Calculated properties

With GGA-PBEsol, we obtain for Pb2CdSnTe4 (Imm2) an E_rel (reference: P4mm ordering, 29% unlike pairs) of -2.240 meV atom⁻¹.